DFT results

According to TASK, vacant O site near the boundary between non-crystalline La2O3 and non-crystalline HfO2 (interface 1, depth 3.2 Å into a-HfO2, 4 hafnium neighbors) (remark: one site in one model; the defect moves or rebonds away from this site; not converged with the cell's size; a lower structure may be missing; the same calculation in HSE06 missed its lab check) has a thermodynamic transition level ε(+2/0) relative to the valence band maximum of amorphous La2O3 of 3.49 eV.

According to hybrid DFT (HSE06), vacant O site near the boundary between non-crystalline La2O3 and non-crystalline SiO2 (site in the amorphous SiO2 film, 1.5 Å off interface 2, bonds to 1 lanthanum and 2 silicon) (remark: one site in one model; includes a wider rearrangement of the stack; not converged with the cell's size; this method missed its lab check) has a thermodynamic transition level ε(+2/+1) relative to the valence band maximum of amorphous La2O3 of 2.42 eV, a trap depth below the conduction band of amorphous La2O3, +2/+1 transition of 2.31 eV, a thermodynamic transition level ε(+2/+1) relative to the valence band maximum of amorphous SiO2 of 4.60 eV, a trap depth below the conduction band of amorphous SiO2, +2/+1 transition of 2.87 eV, a thermodynamic transition level ε(+1/0) relative to the valence band maximum of amorphous La2O3 of 2.62 eV and a trap depth below the conduction band of amorphous La2O3, +1/0 transition of 2.11 eV.